Simulation summary

HCN on Si/Ti-terminated Ti₅Si₃(0001)
functional: rev-vdW-DF2
remark: this method missed its lab check; the program warned about an electronic state
adsorbate binding energy (negative = attractive): -4.20 eV
formation energy taking CH₄(g), NH₃(g) and H₂(g) as reference states: -0.99 eV

CO/β-Si₃N₄(0001) adsorption system with site densities of 6.0 per nm² for NH₂ and 6.0 per nm² for NH, molecular adsorbate, areal density 0.67 nm⁻²
functional: r2SCAN+rVV10
remark: not checked against measurements; at best metastable, as a reacted form is lower in r2SCAN+rVV10
electronic adsorption energy ΔE_ads, exothermic negative: -0.17 eV

HF adsorbed on Ir(211) precovered with 3.7 N per nm², 1.09 nm² cell
functional: r2SCAN+rVV10//rev-vdW-DF2
remark: the same calculation in rev-vdW-DF2 missed its lab check on clean surfaces
adsorbate binding energy (negative = attractive): -0.41 eV
adsorption energy difference from the bare surface (positive if weaker): -0.02 eV

Al(CH2CHCH2)I2 adsorbed on Al/Ni-terminated NiAl(110)
functional: rev-vdW-DF2
remark: this method missed its lab check; a bond is so stretched that an adsorbate may be little more than its pieces; some starts fell apart, so it may be short-lived
adsorbate binding energy (negative = attractive): -2.32 eV
E_form using solid Al and CH₄, HI and H₂ gases as references: -0.85 eV

adsorbed CF₃COOH on a fluorinated α-Al₂O₃ (0001) surface carrying 15.3 bridging F atoms per nm², molecular adsorbate, areal density 0.73 nm⁻²
functional: ωB97M-V//r2SCAN+rVV10
remark: not checked against measurements
electronic adsorption energy ΔE_ads, exothermic negative: -0.35 eV

SiH₃(NiPr₂) adsorbed on the clean Ru(0001) surface, molecular adsorbate, areal density 0.99 nm⁻²
functional: r2SCAN+rVV10
remark: this method missed its lab check; at best metastable, as a reacted form is lower in r2SCAN+rVV10
electronic adsorption energy ΔE_ads, exothermic negative: -1.07 eV

iPrOH adsorbed on fluorinated rutile TiO2(110), with 5.2 terminal F and 5.2 bridging F per nm², molecular adsorbate, areal density 0.87 nm⁻²
functional: r2SCAN+rVV10
remark: not checked against measurements; depends on the slab's thickness; the surface is metastable, as it has a lower form
electronic adsorption energy ΔE_ads, exothermic negative: -0.74 eV

SiF₄/Cu₂O(111) adsorption system with a bare substrate, molecular adsorbate, areal density 0.81 nm⁻²
functional: r2SCAN+rVV10
remark: not checked against measurements; distant slab atoms move, so it may depend on the cell's size; the surface is metastable, as it has a lower form
electronic adsorption energy ΔE_ads, exothermic negative: -0.92 eV

HfCl₄ adsorption on OH- and H-covered Ge(100)-2×1, one OH and one H per dimer, all OH on the same side of the row, molecular adsorbate, areal density 0.78 nm⁻²
functional: rev-vdW-DF2//r2SCAN+rVV10
remark: not checked against measurements; at best metastable, as a reacted form is lower in r2SCAN+rVV10
electronic adsorption energy ΔE_ads, exothermic negative: -1.42 eV

Ti(N(CH3)2)2Cl2 adsorbed on N/Ti-terminated TiN(100)
functional: RPBE//rev-vdW-DF2
remark: the same calculation in rev-vdW-DF2 missed its lab check
adsorbate binding energy (negative = attractive): -0.64 eV
formation energy (reference states: Ti(s), CH₄(g), NH₃(g), HCl(g), H₂(g)): 0.40 eV

SiCl4 adsorbed on α-cristobalite SiO2(101) with 4.9 single silanols per nm², coverage 0.61 per nm², intact
functional: rev-vdW-DF2//r2SCAN+rVV10
remark: the same calculation in r2SCAN+rVV10 missed its lab check
electronic adsorption energy ΔE_ads, exothermic negative: -0.35 eV

acetone adsorbed on hydroxylated monoclinic HfO2(-111), with 2.3 terminal OH and 2.3 bridging OH per nm², molecular adsorbate, areal density 0.76 nm⁻²
functional: rev-vdW-DF2//r2SCAN+rVV10
remark: not checked against measurements; a bond of the surface opens
electronic adsorption energy ΔE_ads, exothermic negative: -1.10 eV

Hf(NMe2)4 adsorbed on bare Rh(111), coverage 1.01 per nm², intact
functional: vdW-DF2
remark: the same calculation in r2SCAN+rVV10 missed its lab check
electronic adsorption energy ΔE_ads, exothermic negative: -2.02 eV

Ru(tmm)(CO)3 adsorbed on Al-terminated RuAl(100) precovered with 1.9 tmm per nm², 1.61 nm² cell, tmm: trimethylenemethane
functional: r2SCAN+rVV10//rev-vdW-DF2
remark: the same calculation in rev-vdW-DF2 missed its lab check on clean surfaces
adsorbate binding energy (negative = attractive): -1.50 eV
adsorption energy difference from the bare surface (positive if weaker): 0.03 eV

EtOH adsorbed on Si(111), with one H on each top Si atom, molecular adsorbate, areal density 0.87 nm⁻²
functional: RPA@PBEsol//r2SCAN+rVV10
remark: not checked against measurements
electronic adsorption energy ΔE_ads, exothermic negative: -0.14 eV

SiH₂Br₂ on the Si-terminated C49-TiSi₂(021) surface (a < c < b)
functional: r2SCAN+rVV10//rev-vdW-DF2
remark: the same calculation in rev-vdW-DF2 missed its lab check; some starts fell apart, so it may be short-lived
adsorbate binding energy (negative = attractive): -0.38 eV
formation energy taking HBr(g), SiH₄(g) and H₂(g) as reference states: -1.98 eV